Calculated properties

rhombohedral ordered GaP0.6As0.4 in R3m, rhombohedral, -4.5% uniaxial strain along [1-100] by GFN1-xTB (tight binding) → E_strain 14.07 meV atom⁻¹, tension-positive uniaxial stress -4.306 GPa
tetragonal ordered HgS0.5Te0.5 in P-4m2, tetragonal, -1% biaxial strain in the (001) plane by r2SCAN → E_strain 0.780 meV atom⁻¹, average of the two in-plane principal stresses (tension taken as positive) -0.411 GPa
B20 MnSi, +1.6% uniaxial strain along [111], other dimensions held by MACE-MPA-0 (machine-learned potential) → E_strain 2.991 meV atom⁻¹, tension-positive uniaxial stress 5.031 GPa
orthorhombic AlFeF5 in Immm, orthorhombic, +1.5% uniaxial strain along [010] by PET-OMat-S (machine-learned potential) → E_strain 1.029 meV atom⁻¹, tension-positive uniaxial stress 1.791 GPa